{"compound": "sodium tantalate", "space_group": "Cmmm", "method": "HSE06 hybrid DFT", "computed electronic band gap [eV]": 3.8, "lab value": "NaTaO3 (perovskite, Pnma): band gap = 4.0 eV (powder, solid-state synthesis at 850 °C)"}
{"compound": "Ag8Bi2Sb", "space_group": "C2/m", "method": "MS0", "computed electronic band gap [eV]": 0.0}
{"compound": "S2SnZn", "space_group": "P6_3mc", "system": "lattice parameters set to SnZnSe2 values", "method": "rev-vdW-DF2", "computed electronic band gap [eV]": 0.9}
{"compound": "MoO6W", "space_group": "P3m1", "system": "ordered P3m1 structure with 33% unlike-atom pairs", "method": "HSE06 hybrid DFT", "computed electronic band gap [eV]": 3.1}
{"compound": "BIn2N3", "space_group": "P3m1", "method": "r²SCAN0", "computed electronic band gap [eV]": 2.1}
{"compound": "Cd3Ga3O14SbSi2", "space_group": "P321", "method": "HSE06 hybrid DFT", "computed electronic band gap [eV]": 3.8}
{"compound": "BiSbSc2Te6", "space_group": "Cm", "method": "DFT-LDA", "computed electronic band gap [eV]": 0.6}
{"compound": "Rh2Pt7", "space_group": "Fmmm", "method": "HSE06 hybrid DFT", "computed electronic band gap [eV]": 0.0}
{"compound": "Co3Ge", "space_group": "Fm-3m", "method": "HSE03", "computed electronic band gap [eV]": 0.0}
{"compound": "MgO5V2", "space_group": "Cmcm", "method": "HSE06 hybrid DFT", "computed electronic band gap [eV]": 3.5}
{"compound": "copper nitride", "space_group": "Pm-3m", "system": "under biaxial strain of -1.6% in the (110) plane", "method": "HSE06 hybrid DFT", "computed electronic band gap [eV]": 0.7, "lab value": "unstrained Cu3N (Pm-3m): band gap = 1.75 eV"}
{"compound": "AgNi2Sn4", "space_group": "R-3m", "method": "HSE06 hybrid DFT", "computed electronic band gap [eV]": 0.0}
{"compound": "ErISe", "space_group": "Pmmn", "system": "under biaxial strain of -0.5% in the (001) plane", "method": "r²SCAN+D3(BJ)", "remark": "not the ground state", "computed electronic band gap [eV]": 0.2}
{"compound": "Br5Ca4Sb", "space_group": "C2/m", "system": "-1.5% [010] uniaxial strain", "method": "HSE06 hybrid DFT", "computed electronic band gap [eV]": 2.0}
{"compound": "SnSi5", "space_group": "P-3m1", "method": "SCAN", "computed electronic band gap [eV]": 0.0}
{"compound": "Mg4SSe4Zn", "space_group": "P1", "system": "-2% [001] uniaxial strain", "method": "DD-RSH-CAM", "computed electronic band gap [eV]": 4.1}
{"compound": "CaGeO6P2", "space_group": "R-3", "method": "AM05", "remark": "doubtful: the cell's symmetry or starting geometry may have kept it from a lower structure", "computed electronic band gap [eV]": 0.0}
{"compound": "Al2GaO6Sc", "space_group": "P-3m1", "system": "-3% [0001] uniaxial strain", "method": "GW (G0W0@PBE)", "computed electronic band gap [eV]": 5.4}
{"compound": "Rb4AuI2Cl", "space_group": "P-1", "method": "RS-DDH", "computed electronic band gap [eV]": 4.9}
{"compound": "In6PSb5", "space_group": "Pmm2", "method": "PBE0", "remark": "doubtful", "computed electronic band gap [eV]": 0.6}
{"compound": "Nb5Te4", "space_group": "I4/m", "system": "+3% [001] uniaxial strain, lateral dimensions fixed", "method": "DFT (PBEsol)", "computed electronic band gap [eV]": 0.0}
{"compound": "C12H14Ru", "space_group": "P212121", "system": "at 4.5 GPa", "method": "r²SCAN+D3(BJ)", "computed electronic band gap [eV]": 3.1}
{"compound": "Al2CuIr", "space_group": "Cmme", "system": "under 3 GPa pressure", "method": "r²SCAN+SOC", "computed electronic band gap [eV]": 0.0}
{"compound": "Ni7V", "space_group": "Fm-3m", "method": "HISS", "computed electronic band gap [eV]": 0.0}
{"compound": "Ge6Te8Ti", "space_group": "R-3", "method": "HSE06 hybrid DFT", "computed electronic band gap [eV]": 1.0}
{"compound": "FeSbO4", "space_group": "I41md", "method": "HSE06 hybrid DFT", "computed electronic band gap [eV]": 2.9}
{"compound": "Fe2Ni", "space_group": "Immm", "system": "under biaxial strain of +1% in the (010) plane", "method": "PBEsol+DMFT", "computed electronic band gap [eV]": 0.0}
{"compound": "Sc6Ru4FeCo", "space_group": "P4/mmm", "system": "+3% uniaxial strain along [100]", "method": "optB88-vdW", "computed electronic band gap [eV]": 0.0}
{"compound": "CGaRh3", "space_group": "Pm-3m", "method": "r²SCAN+rVV10", "computed electronic band gap [eV]": 0.0}
{"compound": "HgMgSe4Zn2", "space_group": "I-4", "method": "HSE06 hybrid DFT", "computed electronic band gap [eV]": 1.9}
{"compound": "AuRuSr2Zn6", "space_group": "C2/m", "method": "BEEF-vdW", "computed electronic band gap [eV]": 0.0}
{"compound": "HfSSe7Sn3", "space_group": "Cm", "method": "HISS", "computed electronic band gap [eV]": 0.7}